{"formula": "SrVF5 (010) surface", "sg": "P2_1/c", "case": "outermost layer half a plane of F, subsurface F, from the bulk band edges", "xc": "r2SCAN+U", "ionization potential (IP) [eV]": 6.10}
{"formula": "ScSiSe3", "sg": "R-3", "case": "I on Se's site", "xc": "DD-RSH-CAM", "(1+/0) level relative to the valence band maximum [eV]": 2.26, "(1+/0) level's depth below the conduction band minimum [eV]": 0.11}
{"formula": "stannite-type Cu2ZnSnS4 (101) surface", "case": "outermost layer half a plane of Zn, subsurface S", "xc": "DFT-r2SCAN", "Zn surface-atom displacement along the outward normal, referenced to the slab center [Å]": -1.11}
{"formula": "BiCdS2Br", "sg": "C2/m", "case": "Cd-on-Bi antisite", "xc": "DFT-HSE06", "(1+/1−) level relative to the valence band maximum [eV]": 0.57, "(1+/1−) level's depth below the conduction band minimum [eV]": 2.01}
{"formula": "beta-Ga2O3", "sg": "C2/m", "case": "In on Ga's site next to Mg on Ga's site", "xc": "PBE0", "(1+/0) level relative to the valence band maximum [eV]": 0.88, "(0/1−) level relative to the valence band maximum [eV]": 1.19}
{"formula": "ordered MgSn0.5Ge0.5N2", "sg": "Pmn2_1", "xc": "r2SCAN with HSE06 band edges", "p-type pinning level above the valence band edge [eV]": 1.14, "n-type pinning energy below the conduction band minimum [eV]": -0.08}
{"formula": "Pb3O4", "sg": "P42/mbc", "case": "(110) surface, ending in Pb over O, from the bulk band edges", "xc": "DFT-HSE06", "ionization potential (IP) [eV]": 5.34}
{"formula": "La3InO6 (110) surface", "sg": "Cmc2_1", "case": "outermost layer O, subsurface La, from the bulk band edges", "xc": "DFT-HSE06", "electron affinity [eV]": 1.53}